Computed values

diffusion of the pair of substitutional S and a vacancy on Si sites along the coincidence interface of tetragonal WSi2(110) with Si-terminated 3C-SiC(111), 4:9 lattice match, 0.2° rotation, strains of -1.7% and -2.5% in SiC | DFT-PBEsol (remark: the same calculation in r2SCAN missed its lab check; an idealized interface) | defect segregation energy with respect to bulk WSi2 (negative = bound) -1.15 eV